DFT results

Q: What does HSE06 hybrid DFT give for Cu-site As (As$_{\mathrm{Cu}}$) in cubic Cu$_{2}$O (Pn-3m, no. 224)?
A: The nearest-neighbor As-O distance (charge state +1) is 2.03 angstrom, the off-center distance of the As dopant, charge state +1 is 0.01 angstrom, the nearest-neighbor As-O distance (charge state 0) is 2.09 angstrom, the off-center distance of the As dopant, charge state 0 is 0.00 angstrom, the nearest-neighbor As-O distance (charge state -1) is 1.74 angstrom and the off-center distance of the As dopant, charge state -1 is 0.77 angstrom.

Q: What does RPBE//r2SCAN+rVV10 give for the reaction NH3(g) → NH2* + H* (dissociative adsorption) at the two atoms of one dimer (bare Si and bare Si) on otherwise passivated Si(001)-(2×1):Cl surface (2.36 nm² cell) (remark: r2SCAN+rVV10 missed its lab check on barriers)?
A: The forward barrier from the adsorbed state is 1.04 eV, the TS energy relative to isolated reactants is -0.35 eV and the backward energy barrier is 1.60 eV.

Q: What does rev-vdW-DF2 give for the reaction Al(N(CH3)2)2* + ScI3* → Al(N(CH3)2)2I* + ScI2* on Al/Sc-terminated Al3Sc(111) (remark: this method puts whole depositions too far uphill)?
A: The reaction energy for separately adsorbed reactants and products is 0.80 eV.

Q: What does r2SCAN meta-GGA give for interstitial F (F$_{\mathrm{i}}$) in tetragonal GeO$_{2}$ (in the lowest form on its migration path) (remark: a rival form or path lies close; not checked against measurements)?
A: The V$_{rel}$ (q = -1, E$_{F}$ = VBM) is 7.6 Å^3 and the relaxation volume (charge state -1, electron reservoir at the CBM) is -0.7 Å^3.

Task: estimate the ωB97M-V//ωB97X-D3(BJ) result for the reaction TeHCl(g) + e⁻ → TeCl⁺(g) + H⁻(g) + e⁻ (remark: not checked against measurements).
Answer: reaction threshold energy from thermochemistry at 0 K 10.67 eV

Q: What does RPBE ΔSCF on r2SCAN+rVV10 geometries give for an N atom (in N2; bonded to N, and to Cu of the surface) of reacted N2O (split into N2 (on Cu) and O (on Cu)) on bare Cu(111) slab (coverage 1.14 per nm²) (remark: other products may be lower)?
A: The N 1s core-electron binding energy (CEBE) from E$_{F}$ on a scale anchored to one measured line is 400.42 eV.

Q: What does RPBE give for S substituting for Al at the Σ5 (210)[001] symmetric tilt grain boundary in CsCl-type RuAl (one solute atom per 1.19 nm²) (remark: not checked against measurements)?
A: The E$_{seg}$,min (from a substitutional site in bulk RuAl, negative if bound) is -1.01 eV.

Q: What does ωB97X-D3(BJ) give for the transition state of the gas-phase ligand metathesis of HfCl$_{4}$ with SiH$_{2}$Cl$_{2}$ yielding HfHCl$_{3}$ and SiHCl$_{3}$ (singlet path, step 2 of 2)?
A: The distance between the Si and Cl atoms that become bonded in the reaction is 2.05 angstrom and the Mayer bond order of the Si–Cl bond formed in the reaction is 1.11.